Computed values

## vanadium rhenium silicide VRe2Si2 (#123)
DFT (r2SCAN) results
remark: the magnetic order is undecided
net magnetic moment: 0.0 μB/atom

## Cs3B2I9 (#164)
r2SCAN+rVV10 results
remark: the magnetic order is undecided
net magnetic moment: 0.0 μB/atom

## cobalt zinc germanide Co4Zn3Ge3 (#164)
DFT (r2SCAN) results
net magnetic moment: 0.3 μB/atom

## Li-Pt compound LiPt2 (#194)
DFT (PBE) results
net magnetic moment: 0.0 μB/atom

## TbMgPt (P-62m)
DFT (r2SCAN) results
remark: 4f moments left out
net magnetic moment: 0.0 μB/atom

## PaN2 (Fm-3m)
r2SCAN+rVV10 results
remark: the magnetic order is undecided
net magnetic moment: 0.2 μB/atom

## potassium scandium bromide K3ScBr6 (#5)
r2SCAN+rVV10 results
net magnetic moment: 0.0 μB/atom

## Hf3In6Sn3B4 (P-3m1)
DFT (r2SCAN) results
net magnetic moment: 0.0 μB/atom